DFT results

We ran rev-vdW-DF2 on rhombohedral Na3HO (space group R3c) and found that its magnetic moment is 0.00 μB per atom.
We ran GGA-PBEsol on cubic palladium aluminum silicide (Pd4Al5Si3) (space group P-43m) and found that its magnetic moment is 0.00 μB per atom.